First-principles data

Crystal, Symmetry, System, Theory, Remark, Result
Cd3HgSe4, P-43m, (1 0 0) facet, band alignment in G0W0 (on r²SCAN's bands), -, G0W0 ionization potential of the most stable surface 6.36 eV; depth of the G0W0 quasiparticle conduction band edge below the vacuum level 5.23 eV
BaY2MgO5, Pnma, (100) surface, band alignment in G0W0 (on r²SCAN's bands), about 0.5 eV less on a face of like energy, "G0W0 ionization potential of the most stable surface 6.24 eV; EA (G0W0, most stable surface) 0.51 eV"
Ba2O5W, Pnma, (0 0 1) facet, band alignment in G0W0 (on r²SCAN's bands), -, "G0W0 ionization potential of the most stable surface 5.05 eV; EA (G0W0, most stable surface) 0.35 eV"
CuPt-ordered AlAs2Ga, -, (01-18) facet, band alignment in G0W0 (on r²SCAN's bands), -, G0W0 ionization potential of the most stable surface 6.04 eV; depth of the G0W0 quasiparticle conduction band edge below the vacuum level 4.06 eV
BaO12Sr3Ti4, Im-3m, (1 1 0) facet, band alignment in G0W0 (on r²SCAN's bands), about 0.4 eV less on a face of like energy; a learned potential puts a cut that couldn't be used 0.15 J/m² lower, G0W0 ionization potential of the most stable surface 7.19 eV; depth of the G0W0 quasiparticle conduction band edge below the vacuum level 3.57 eV
IrSSn3, C2/c, (1 1 1) facet, band alignment in G0W0 (on r²SCAN's bands), -, G0W0 ionization potential of the most stable surface 4.80 eV; depth of the G0W0 quasiparticle conduction band edge below the vacuum level 4.43 eV
DyKO6SrW, F-43m, (1 0 0) facet, band alignment in G0W0 (on r²SCAN's bands), the crystal distorts in a learned potential; 4f levels left out, G0W0 ionization potential of the most stable surface 5.60 eV; depth of the G0W0 quasiparticle conduction band edge below the vacuum level 1.13 eV
hexagonal perovskite Ba5O15Ta4, -, (0001) facet, band alignment in G0W0 (on r²SCAN's bands), -, G0W0 ionization potential of the most stable surface 6.22 eV; depth of the G0W0 quasiparticle conduction band edge below the vacuum level 1.15 eV